Computed values

Formula	System	Method	Remark	Result
a-SiOₓ (x = 1.75, Si₄₀O₇₀ model)	one He atom, at one cell's bottleneck, in a ring of 8 Si and 8 O atoms, centred 2.39 Å from the nearest atom of the undisturbed glass, closest contact He to O 2.48 Å	PBE0-D3(BJ) on r2SCAN+rVV10 geometries	not checked against measurements; the glass is a bond-switching model	permeation energy barrier ΔE_perm (top of the easiest pathway through the glass, with the free gas as zero) 0.05 eV; diffusion energy barrier ΔE_diff (top of the easiest pathway through the glass, with the lowest-energy site as zero) 0.11 eV
amorphous TiSi2O6	one CH4 molecule, at one cell's bottleneck, in a ring of 3 Ti, 4 Si and 7 O atoms, centred 2.17 Å from the nearest atom of the undisturbed glass, closest contact H to O 2.09 Å	r2SCAN on r2SCAN+rVV10 geometries	not checked against measurements; a learned potential made the glass	permeation energy barrier ΔE_perm (top of the easiest pathway through the glass, with the free gas as zero) 2.18 eV
MgAl₂O₄ in the amorphous state	one N2 molecule, at one cell's bottleneck, in a ring of 4 Al, 1 Mg and 5 O atoms, centred 1.09 Å from the nearest atom of the undisturbed glass, closest contact N to Mg 2.26 Å	r2SCAN+rVV10	not checked against measurements; a learned potential made the glass; bonds of the glass change; a lower path may be missing	permeation energy barrier ΔE_perm (top of the easiest pathway through the glass, with the free gas as zero) 4.43 eV; diffusion energy barrier ΔE_diff (top of the easiest pathway through the glass, with the lowest-energy site as zero) 2.57 eV; zero-point energy (ZPE) correction to the energy barrier for permeation 0.07 eV
Hf₂Si₂O₅N₂ in the amorphous state	one H2 molecule, at one cell's bottleneck, in a ring of 3 Hf, 4 Si, 3 N and 4 O atoms, centred 1.86 Å from the nearest atom of the undisturbed glass, closest contact H to O 2.13 Å	r2SCAN+rVV10	not checked against measurements; a learned potential made the glass	permeation energy barrier ΔE_perm (top of the easiest pathway through the glass, with the free gas as zero) 0.76 eV; diffusion energy barrier ΔE_diff (top of the easiest pathway through the glass, with the lowest-energy site as zero) 0.87 eV; zero-point energy (ZPE) correction to the energy barrier for permeation 0.13 eV
amorphous La2Si2O7	one Kr atom	PBE0-D3(BJ) on r2SCAN+rVV10 geometries	not checked against measurements; a learned potential made the glass; in some cells a lower path may be missing, or the top is approximate, as no saddle converged, or what the saddle joins is unconfirmed, or one of the path's saddles is unconfirmed, so the barrier may be too low, or the energy may include a settling of the glass, or the gas only turns or shifts at the saddle	median of ETS − E_gas for permeation over 5 cells (TS: highest point of the easiest path through the glass, gas: free-gas reference state) 3.43 eV
CaMgSi₂O₆ in the amorphous state	one triplet O2 molecule, at one cell's bottleneck, in a ring of 1 Ca, 5 Si and 6 O atoms, centred 1.24 Å from the nearest atom of the undisturbed glass, closest contact O to Ca 2.34 Å	r2SCAN+rVV10	not checked against measurements; a learned potential made the glass; bonds of the glass change; the search can miss sites where the gas takes an electron or reacts; a lower path may be missing	permeation energy barrier ΔE_perm (top of the easiest pathway through the glass, with the free gas as zero) 2.30 eV; diffusion energy barrier ΔE_diff (top of the easiest pathway through the glass, with the lowest-energy site as zero) 2.01 eV; zero-point energy (ZPE) correction to the energy barrier for permeation 0.07 eV
GeSe₂ in the amorphous state	one triplet O2 molecule, one amorphous cell, at the diffusion path's bottleneck, nearest atom 2.47 Å from its center in the gas-free matrix, minimum penetrant–matrix distance O–Se 3.01 Å	PBE0-D3(BJ) on r2SCAN+rVV10 geometries	not checked against measurements; a learned potential made the glass; the search can miss sites where the gas takes an electron or reacts; the top is approximate, as no saddle converged	permeation energy barrier ΔE_perm (top of the easiest pathway through the glass, with the free gas as zero) 0.52 eV; diffusion energy barrier ΔE_diff (top of the easiest pathway through the glass, with the lowest-energy site as zero) 0.71 eV
HfAl₂O₅ in the amorphous state	one triplet O2 molecule, at one cell's bottleneck, in a ring of 3 Al, 2 Hf and 5 O atoms, centred 1.55 Å from the nearest atom of the undisturbed glass, closest contact O to Al 2.09 Å	r2SCAN on r2SCAN+rVV10 geometries	not checked against measurements; a learned potential made the glass; bonds of the glass change; the search can miss sites where the gas takes an electron or reacts; for the intact gas, which may also react with the glass; the gas is partly an ion, which semilocal DFT favours; the barrier is only a lower bound for its path; a lower path may be missing	permeation energy barrier ΔE_perm (top of the easiest pathway through the glass, with the free gas as zero) 3.80 eV; diffusion energy barrier ΔE_diff (top of the easiest pathway through the glass, with the lowest-energy site as zero) 2.81 eV
Sc₂O₃ in the amorphous state	one triplet O2 molecule, one amorphous cell, at the diffusion path's bottleneck, nearest atom 1.57 Å from its center in the gas-free matrix, minimum penetrant–matrix distance O–Sc 2.22 Å	rev-vdW-DF2 on r2SCAN+rVV10 geometries	not checked against measurements; a learned potential made the glass; bonds of the glass change; the search can miss sites where the gas takes an electron or reacts; for the intact gas, which may also react with the glass; what the saddle joins is unconfirmed; the gas is partly an ion, which semilocal DFT favours; some of the gas's spin passes to the glass; a lower path may be missing; the top is approximate, as no saddle converged	permeation energy barrier ΔE_perm (top of the easiest pathway through the glass, with the free gas as zero) 3.33 eV; diffusion energy barrier ΔE_diff (top of the easiest pathway through the glass, with the lowest-energy site as zero) 1.57 eV
GeS₂ in the amorphous state	one triplet O2 molecule, one amorphous cell, at the diffusion path's bottleneck, nearest atom 2.42 Å from its center in the gas-free matrix, minimum penetrant–matrix distance O–S 2.88 Å	PBE0-D3(BJ) on r2SCAN+rVV10 geometries	not checked against measurements; a learned potential made the glass; the search can miss sites where the gas takes an electron or reacts; one of the path's saddles is unconfirmed, so the barrier may be too low	permeation energy barrier ΔE_perm (top of the easiest pathway through the glass, with the free gas as zero) 0.48 eV; diffusion energy barrier ΔE_diff (top of the easiest pathway through the glass, with the lowest-energy site as zero) 0.62 eV
phosphorus-doped oxide (PSG) with 1 P per 8 Si (Si₃₂P₄O₇₄ cell)	one Ar atom, at one cell's bottleneck, in a ring of 9 Si, 1 P and 10 O atoms, centred 1.56 Å from the nearest atom of the undisturbed glass, closest contact Ar to O 2.63 Å	rev-vdW-DF2 on r2SCAN+rVV10 geometries	not checked against measurements; the glass is a bond-switching model	permeation energy barrier ΔE_perm (top of the easiest pathway through the glass, with the free gas as zero) 1.62 eV; diffusion energy barrier ΔE_diff (top of the easiest pathway through the glass, with the lowest-energy site as zero) 1.89 eV
TiO₂ in the amorphous state	one triplet O2 molecule	r2SCAN+rVV10	not checked against measurements; a learned potential made the glass; the search can miss sites where the gas takes an electron or reacts; in some cells what the saddle joins is unconfirmed, or the gas is partly an ion, which semilocal DFT favours, or some of the gas's spin passes to the glass, or the barrier is only a lower bound for its path, or a lower path may be missing, or the top is approximate, as no saddle converged	median of ETS − E_gas for permeation over 5 cells (TS: highest point of the easiest path through the glass, gas: free-gas reference state) 3.16 eV; ZPE-corrected permeation barrier (highest point on the lowest-barrier path through the glass, relative to the free gas, median of 5 cells) 3.21 eV; median migration energy Em of 5 model cells (deepest site to the peak of the lowest-barrier path across the glass) 2.47 eV; ZPE-corrected diffusion barrier (highest point on the lowest-barrier path through the glass, relative to the most stable site, median of 5 cells) 2.48 eV